Simulation summary

TASK gives tetragonal SrAu₅Zn (space group I4̄m2, tetragonal) (remark: doubtful: the k-mesh, or the interpolation on it, may be too coarse) a N(E) within ~0.2 eV of EF of 0.309 states/eV per atom. MS1 gives tetragonal Ta₄N₅ (space group I4/m, tetragonal) (-1% (100) biaxial strain) a N(E) within ~0.2 eV of EF of 0.169 states/eV per atom. r2SCAN gives rhombohedral MgCrCl₆ (space group R3̄, rhombohedral) a N(E) within ~0.2 eV of EF of 0.474 states/eV per atom, a spin polarization ratio near the Fermi energy of 99.24 % and a maximum local spin moment of 2.363 μ_B. r2SCAN gives trigonal V₄Mo₃Ru₂ (space group P3̄m1, trigonal) (pressurized to 4 GPa) a N(E) within ~0.2 eV of EF of 0.658 states/eV per atom.